Simulation summary

ZrCp(NMe2)3 adsorbed on bare Ru(0001) (molecular adsorbate, areal density 0.99 nm⁻²) was studied in r2SCAN+rVV10, where its d_min(N_ads-Ru_surf) equals 2.19 Å, its largest Δd(Zr-N) on adsorption equals 0.137 Å, its largest Δd(Zr-C) on adsorption equals 0.126 Å and its largest Δd(C-H) on adsorption equals 0.026 Å.